Simulation summary

## Bi2CrV (P-3m1, #164)
DFT (PBE) results
density of states within about 0.2 eV of the Fermi energy: 0.781 states/eV per atom
spin polarisation in the vicinity of the Fermi level: 64.35 %
largest local spin magnetic moment μ_spin: 3.061 Bohr magnetons

## AlB3N4 (Imm2), at 1 GPa
PBE+D3(BJ) results
V/N: 10.0 Å^3/atom

## HfO6Pb2Sn (Pmm2, #25)
SevenNet-l3i5 (machine-learned potential) results
V/N: 14.4 Å^3/atom

## Co9NbTa2 (P-3m1, #164), -1% (10-10) biaxial strain
DFT (PBE) results
unit-cell edge length c: 6.229 Å
volumetric mass density: 11.53 g/cm3
nearest-neighbor distance averaged over all atoms: 2.542 Å
minimum distance from Ta to its nearest neighbors: 2.542 Å
distance from tantalum to the furthest atom in its first coordination sphere: 2.575 Å
out-of-plane strain normal to (10-10): 0.689 %

## CoHf2PtSi4 (Pm, #6), +1.5% (001) biaxial strain
DFT-LDA results
distance from hafnium to the furthest atom in its first coordination sphere: 3.141 Å
out-of-plane strain normal to (001): -1.296 %

## AlInNSb (P3m1, #156)
DFT (PBEsol) results
remark: doubtful
mean magnitude of the group velocity on the Fermi surface: 3.997 10⁵ m/s

## B4CoFeNi2 (Pm, #6)
DFT (PBE) results
V/N: 7.9 Å^3/atom

## CaCr4S8 (R-3m, #166), spin polarisation off
DFT-LDA results
V/N: 17.6 Å^3/atom

## ZrTiO4 (Pc), on the lattice of HfZrO4
SCAN results
remark: doubtful
electron band mass: 2.30 m0

## CSi7 (R3, #146), uniaxially strained by -1.5% along [11-20]
DFT (r2SCAN) results
density of states within about 0.2 eV of the Fermi energy: 0.117 states/eV per atom

## BiPSeTe2, 2D form
revPBE results
hole eff. mass (directional harmonic avg.): 0.323 m0

## ordered Sn0.375Ge0.625 (Pm, #6)
DFT (r2SCAN) results
a-axis lattice constant: 7.388 Å
cell length b: 4.254 Å
unit-cell edge length c: 7.426 Å
volumetric mass density: 5.429 g/cm3
nearest-neighbor distance averaged over all atoms: 2.562 Å
angle between the a and c axes of the conventional cell: 109.5 deg